crystal	system	method	remark	result
low-cristobalite SiO<sub>2</sub>(101) carrying 4.9 single (non-geminal) silanols per nm²	reaction C3H9OSi* + H* → C3H10OSi at a full inhibitor layer of (dimethylamino)trimethylsilane (bound by SiMe3(NMe2) + H* → SiC3H9* + C2H7N; 2.5 per nm²), 1.63 nm² periodic slab model	transition-state theory on rev-vdW-DF2//r²SCAN+rVV10	r2SCAN+rVV10 missed its lab check on layers' densities and losses; no saddle was found	log10 of the net turnover frequency in s⁻¹ at 150 °C, neglecting competing reactions -37.7; log10 of the net turnover frequency in s⁻¹ at 250 °C, neglecting competing reactions -27.0; log10 of the net turnover frequency in s⁻¹ at 350 °C, neglecting competing reactions -19.7; log10 of the net turnover frequency in s⁻¹ at 450 °C, neglecting competing reactions -14.5
amorphous Si<sub>3</sub>N<sub>4</sub> with 4.3×10¹⁴ cm⁻² NH<sub>2</sub> and 4.3×10¹⁴ cm⁻² NH	reaction MoOF4 → MoOF3* + F*, 1.16 nm² slab cell, gas phase at 10 Pa	transition-state theory on r²SCAN+rVV10	this method missed its lab check on sticking probabilities; an electron probably moves on adsorption; its edge-sharing tetrahedra may be unusually reactive; one patch of a glass that a learned potential made; other bonds change too; the product can fall back, so it assumes a further step that takes 1 s; the slab has a lower form; with estimated vibrations	log10 of the net turnover frequency in s⁻¹ at 150 °C, neglecting competing reactions 0.0; log10 of the net turnover frequency in s⁻¹ at 250 °C, neglecting competing reactions 2.4; log10 of the net turnover frequency in s⁻¹ at 350 °C, neglecting competing reactions 2.6; log10 of the net turnover frequency in s⁻¹ at 450 °C, neglecting competing reactions 1.1
non-crystalline Al<sub>2</sub>O<sub>3</sub> with 7.2 surface OH groups per square nanometer	reaction O-H* + SiH2Cl2 → O-SiH2Cl* + HCl, 1.11 nm² slab cell, gas phase at 10 Pa	transition-state theory on optB88-vdW//r²SCAN+rVV10	r2SCAN+rVV10 missed its lab check on sticking probabilities; includes a surface proton's move; one patch of a glass that a learned potential made; other bonds change too; the saddle covers only part of the step; the slab has a lower form	log10 of the net turnover frequency in s⁻¹ at 150 °C, neglecting competing reactions 4.4; log10 of the net turnover frequency in s⁻¹ at 250 °C, neglecting competing reactions 4.4; log10 of the net turnover frequency in s⁻¹ at 350 °C, neglecting competing reactions 4.3; log10 of the net turnover frequency in s⁻¹ at 450 °C, neglecting competing reactions 4.2
bare Ru(0001)	reaction Hf(NEtMe)4 → Hf(NEtMe)3* + NEtMe* (Hf(NEtMe)4 = tetrakis(ethylmethylamido)hafnium) at a full inhibitor layer of 3-hexyne (bound by hexyne → C6H9* + ½ H2; 3.2 per nm²), 1.57 nm² cell, gas at 10 Pa	transition-state theory on r²SCAN+rVV10	not checked against measurements; from a constrained structure, not a true saddle; the final products' energy is unknown; the inhibitors move aside, over an unknown barrier; with estimated vibrations	log10 of the net turnover frequency in s⁻¹ at 150 °C, neglecting competing reactions -51.2; log10 of the net turnover frequency in s⁻¹ at 250 °C, neglecting competing reactions -42.7; log10 of the net turnover frequency in s⁻¹ at 350 °C, neglecting competing reactions -37.0
amorphous HfO2 with 6.7 OH per nm²	reaction [C6H6N]* + MoCl5 → Cl* + [C6H6N]MoCl4 at a full inhibitor layer of aniline (bound by aniline + OH* → C6H6N* + H2O; 4.2 per nm²), less one molecule per cell,, 1.19 nm² cell, gas at 10 Pa	transition-state theory on optB88-vdW//r²SCAN+rVV10	not checked against measurements; in the adsorbed product the ligand only bridges to the surface; one patch of a glass that a learned potential made; with estimated vibrations	log10 of the net turnover frequency in s⁻¹ at 250 °C, neglecting competing reactions 4.1; log10 of the net turnover frequency in s⁻¹ at 400 °C, neglecting competing reactions 3.8; log10 of the net turnover frequency in s⁻¹ at 550 °C, neglecting competing reactions 3.1